First-principles data

- (112̄0) HfZrCN surface (P3m1), 4.8 Å film: PBE (remark: doubtful: it includes the strain energy of another functional's geometry) specific surface energy 2.89 J m⁻²
- (0001) Fe₂Ni surface (P3̄m1), 12.1 Å film: MEAM (force field) specific surface energy 2.29 J m⁻²
- (101̄0) MgCaO₂ surface (R3̄m), 5.5 Å film: PBEsol specific surface energy 1.93 J m⁻²
- (0001) D019 Mg₃Sn surface, 10.3 Å film: LDA specific surface energy 0.56 J m⁻²